DFT results

HSE06 hybrid DFT predicts that Ca4TiN4 (calcium titanium nitride) (space group P-1) has a computed band-gap energy of 2.51 eV.
HSE06 hybrid DFT predicts that Cs2In2Sb3 (cesium indium antimonide) (space group P21/c) has a computed band-gap energy of 1.48 eV.
HSE06 hybrid DFT predicts that Ge7F16 (space group Cc) has a computed band-gap energy of 5.79 eV.
r2SCAN+U+rVV10 predicts that 2H-AuAlO2 (space group P63/mmc) has a heat of formation of -2.15 eV/atom.
r2SCAN+U gives Ni2V8O15 (nickel vanadium oxide) (space group C2/c) a magnetic moment of 0.40 Bohr magnetons per atom.
r2SCAN+rVV10 gives a neutral V_Sb center in LiSbSe2 (space group Pnma) (Sb-rich conditions) a formation enthalpy of 2.51 eV.
r2SCAN+U predicts that pyr-iron(III) fluoride has a magnetic moment of 0.00 Bohr magnetons per atom.
HSE06 hybrid DFT gives LiBSe2 (space group I-42d) a computed E_g^dir of 2.83 eV and a computed energy gap including spin-orbit interaction of 2.79 eV.
r2SCAN meta-GGA predicts that CrSi35C36 (space group P3m1) has a bulk modulus of 226 GPa.
HSE06 hybrid DFT gives MgTiF6 (space group R-3) a computed E_g^dir of 7.05 eV.
r2SCAN meta-GGA gives TlCdHfF7 (thallium cadmium hafnium fluoride) (space group Cmcm) an energy of the self-trapped hole level above the valence band maximum of 3.69 eV and a self-trapping energy of the hole polaron of 1.743 eV.
r2SCAN meta-GGA predicts that Cu2CdTiSeS3 (space group Cm) has a bulk modulus of 75 GPa.